Simulation summary

the reaction Ru(acac)* → Ru(CH3C(O)CHC(CH2)O)* + H* on Ru(0001) (acac: acetylacetonate) was studied in rev-vdW-DF2 (remark: this method missed its lab check), where its barrier height from the adsorbed reactant to the transition state equals 0.23 eV.
Within rev-vdW-DF2, the reaction Mo(C6H6)2* → Mo(cyclo[CCHCHCHCHCH])(C6H6)* + H* on Mo(110) precovered with 11.4 O per nm² (1.75 nm² cell) (remark: this method missed its lab check on clean surfaces' barriers; includes a transfer of charge that depends on the cell, and is probably overstated; the layer has a lower arrangement that the search missed; the barrier may be too high, as the path starts above the reactants' lowest state; the layer rearranges into a higher form than its reference, and a lower one may exist) is found to have a barrier height from the adsorbed reactant to the transition state of 1.26 eV.